Simulation summary

Within r2SCAN, Ti2Ru3Ge (Cmmm) is found to have an elastic constant C11 of 386 GPa, an elastic constant C12 of 185 GPa, an elastic constant C13 of 143 GPa, an elastic constant C22 of 394 GPa, an elastic constant C23 of 141 GPa and an elastic constant C33 of 427 GPa.
monoclinic BiHfTi3 (C2/m) was studied in r2SCAN, where its average net Bader charge per Hf atom equals 0.29 e, its average net Bader charge per Ti atom equals 0.37 e and its average net Bader charge per Bi atom equals -1.39 e.
Within r2SCAN+rVV10, C12H15NO6 (P21) is found to have a N 2p PDOS per atom integrated over occupied states of 3.7 and a N 2p-band center vs. VBM (occupied states) of -5.04 eV.
Within r2SCAN, GaAlN2 (Pmc21) is found to have a N 2p PDOS per atom integrated over occupied states of 4.4 and a N 2p-band center vs. VBM (occupied states) of -2.48 eV.
Within r2SCAN+rVV10, orthorhombic C13H8N2O5 (Fdd2) is found to have an energy above the hull (EAH) of 473 meV per atom, a cohesive energy (E_coh) of 5.19 eV/atom and a ρ_calc of 1.58 g/cm^3.
monoclinic ordered Cd0.5Zn0.5Te (Cm) was studied in r2SCAN+rVV10, where its m_e* equals 0.11 mₑ.
hexagonal Pd6Si4Y (P-6m2) was studied in r2SCAN, where its ε″ (interband, 3 eV) equals 11 and its ε″ (interband, 5 eV) equals 7.5.
Within r2SCAN, hexagonal H2Ni2Th (P6/mmm) is found to have an electronic density of states at the Fermi level N(E_F) of 0.47 per eV per atom.
Zr2Rh (Pnma) was studied in r2SCAN, where its plasma frequency ω_p equals 3.18 eV, its root-mean-square Fermi velocity equals 3.20 ×10⁵ m/s, its ρλ equals 17.0 ×10⁻¹⁶ Ω m², its plasma frequency along the direction where it is lowest equals 2.47 eV, its largest principal value of ω_p equals 3.71 eV and its resistivity × MFP along the best axis equals 13.2 ×10⁻¹⁶ Ω m².
monoclinic Cl6PuRb3 (P21/c) was studied in r2SCAN+U, where its minimum plutonium–chlorine bond distance d_min equals 2.72 Å and its minimum rubidium–chlorine bond distance d_min equals 3.19 Å.
Within r2SCAN, monoclinic Ga5Ir2 (C2/c) is found to have a minimum iridium–gallium bond distance d_min of 2.46 Å.
tetragonal Cl6Cs2NaPu (I4/m) was studied in r2SCAN+U, where its onset of opposite-spin states below the top of the valence band equals 1.87 eV and its opposite-spin CBM relative to the overall CBM equals 1.68 eV.
Within r2SCAN, Pd2PtIn (Pmmn) is found to have an average interband ε₂ between 800 and 2500 nm of 39.
Within r2SCAN, tetragonal O6PtSr2Ti (I4/m) is found to have an energy spacing of the two uppermost valence bands of 0.00 eV.
Na4LiBr5 (R-3m) was studied in r2SCAN+rVV10, where its Br 4p PDOS per atom integrated over occupied states equals 5.7 and its Br 4p-band center vs. VBM (occupied states) equals -0.98 eV.
Within r2SCAN+U, monoclinic Ca2CrF6 (P21/c) is found to have an average spin moment per Cr atom including induced moments of 4 μB.